Calculated properties

Crystal	Symmetry	Case	Theory	Remark	Result
Pd4W	I4/m, tetragonal	-	DFT-HSE06	-	calculated band gap 0.00 eV
BPt	I41/amd, tetragonal	-	DFT-HSE06	-	density of states within about 0.2 eV of the Fermi level 0.276 states/eV per atom
Al5Ga2InN8	Pm, monoclinic	-	DFT-PBEsol	-	static dielectric constant 9.6
TiSiO4	I-4	-	QSGW	-	calculated smallest direct gap 9.099 eV
CuAlO2	R-3m	-	WC	-	formation energy -1.84 eV/atom
B4MoNbTi2	Amm2, orthorhombic	at the lattice parameters of NbW2MoB4	DFT-PBEsol	-	density of states within about 0.2 eV of the Fermi level 0.301 states/eV per atom
Hf2VTiN4	Pmm2	-	mBEEF	doubtful: it includes the strain energy of another functional's geometry	formation energy -1.69 eV/atom
CaO6Sr5	C2/m, monoclinic	-	DFT-PBEsol	-	volume 16.3 Å³/atom
CoCrNb	Imma, orthorhombic	-	optB88-vdW	-	density of states within about 0.2 eV of the Fermi level 1.393 states/eV per atom
FeNi7	Fm-3m, cubic	at the lattice parameters of FePd7	DFT-HSE06	without LO-TO splitting	highest zone-center phonon frequency 164 cm-1
ordered Na0.5Li1.5Se	P-4m2, tetragonal	-	DFT (LDA)	-	elastic constant C33 65.31 GPa; elastic constant C44 16.76 GPa; Poisson's ratio (Hill average) 0.266; longitudinal speed of sound in a polycrystal 4.584 km/s; transverse speed of sound in a polycrystal 2.590 km/s; elastic Debye temperature 321.5 K
ScIrCoIn	F-43m	-	WC	-	calculated band gap 0.00 eV